First-principles data

PBE predicts that monoclinic HfSnGe2Si2N8 [Pm, No. 6] (remark: doubtful) has a directional harmonic mean hole mass ⟨1/mh*⟩⁻¹ of 1.673 mₑ.
PBE gives tetragonal Sr2HfZrO6 [I4/m, No. 87] a directional harmonic mean hole mass ⟨1/mh*⟩⁻¹ of 2.241 mₑ.
r2SCAN+D3(BJ) predicts that a 2D sheet of rhombohedral Sb2SeTe2 [R3m, No. 160] (1 ML) has a directional harmonic mean hole mass ⟨1/mh*⟩⁻¹ of 0.275 mₑ.
LDA gives a 2D sheet of trigonal PtS2 [P-3m1, No. 164] (1 ML) (remark: doubtful) a directional harmonic mean hole mass ⟨1/mh*⟩⁻¹ of 0.695 mₑ.
AM05 predicts that cubic spinel ZnIn2O4 (remark: doubtful) has a directional harmonic mean hole mass ⟨1/mh*⟩⁻¹ of 1.657 mₑ.
r2SCAN predicts that pyrochlore La2Hf2O7 [Fd-3m, No. 227] has a directional harmonic mean hole mass ⟨1/mh*⟩⁻¹ of 0.750 mₑ and a highest Γ-point phonon frequency of the simulation cell of 755.9 1/cm.
GLLB-SC predicts that monoclinic Zn3STe2 [Cm, No. 8] has a directional harmonic mean hole mass ⟨1/mh*⟩⁻¹ of 0.241 mₑ.
WC gives a 2D sheet of W2MoTeS3Se2 (remark: doubtful) a directional harmonic mean hole mass ⟨1/mh*⟩⁻¹ of 0.525 mₑ.
r2SCAN gives rhombohedral ZnCd5S2Se4 [R3, No. 146] a directional harmonic mean hole mass ⟨1/mh*⟩⁻¹ of 0.306 mₑ and an energy of mixing ΔE_mix (reference states: Cd3SSe2 and Zn3SSe2, both in space group R3) of 1.729 meV per atom.
LDA predicts that trigonal Cs2Rb2WSeO6 [P3, No. 143] (remark: doubtful) has a directional harmonic mean hole mass ⟨1/mh*⟩⁻¹ of 1.017 mₑ.
LDA predicts that a 2D sheet of monoclinic ordered InTe0.5Se0.5 [C2/m, No. 12] (1 ML) has a directional harmonic mean hole mass ⟨1/mh*⟩⁻¹ of 0.881 mₑ.
r2SCAN+rVV10 predicts that hexagonal Ca3S2Se [P-6m2, No. 187] has a directional harmonic mean hole mass ⟨1/mh*⟩⁻¹ of 0.732 mₑ.
PBE+D3 gives triclinic SiGe3N4O2 [P1, No. 1] (remark: doubtful) a directional harmonic mean hole mass ⟨1/mh*⟩⁻¹ of 2.432 mₑ.
PBE gives orthorhombic Li9Bi2Sb [Immm, No. 71] a directional harmonic mean hole mass ⟨1/mh*⟩⁻¹ of 0.221 mₑ and an energy of mixing ΔE_mix (reference states: Li3Sb and Li3Bi, both in space group Fm-3m) of 0.933 meV per atom.
LDA gives a sheet of SnGeSe2 [Pmc21] (1 layer) a directional harmonic mean hole mass ⟨1/mh*⟩⁻¹ of 0.205 mₑ.
LDA gives rhombohedral ordered Ga0.4Al0.6As [R3m, No. 160] a directional harmonic mean hole mass ⟨1/mh*⟩⁻¹ of 0.122 mₑ.
PBE gives rhombohedral LiBiHfTiO6 [R3, No. 146] a directional harmonic mean hole mass ⟨1/mh*⟩⁻¹ of 2.265 mₑ.
PBEsol+D3(BJ) predicts that a sheet of BiSbSe2Te [R3m] (2 layers) has a directional harmonic mean hole mass ⟨1/mh*⟩⁻¹ of 0.301 mₑ.
PBE predicts that YSc3HfZrO10 [Cm] has a directional harmonic mean hole mass ⟨1/mh*⟩⁻¹ of 1.740 mₑ and an energy of mixing ΔE_mix (reference states: Y4HfZrO10 and Sc4HfZrO10, both in space group Amm2) of 14.35 meV per atom.
r2SCAN gives monoclinic LiAsSe2 [C2/m, No. 12] a directional harmonic mean hole mass ⟨1/mh*⟩⁻¹ of 0.314 mₑ.
PBE gives trigonal BaSr2Ti2SnO9 [P3m1, No. 156] (remark: doubtful) a directional harmonic mean hole mass ⟨1/mh*⟩⁻¹ of 1.152 mₑ.
LDA predicts that rhombohedral NiTiCl6 [R3, No. 146] (remark: doubtful) has a directional harmonic mean hole mass ⟨1/mh*⟩⁻¹ of 3.191 mₑ.
LDA gives tetragonal Mg3PbO4 [I4mm, No. 107] (remark: doubtful) a directional harmonic mean hole mass ⟨1/mh*⟩⁻¹ of 0.903 mₑ and a highest Γ-point phonon frequency of the simulation cell of 612.3 1/cm.
PBE gives ScNbO4 [I-4m2] (remark: doubtful) a directional harmonic mean hole mass ⟨1/mh*⟩⁻¹ of 2.099 mₑ.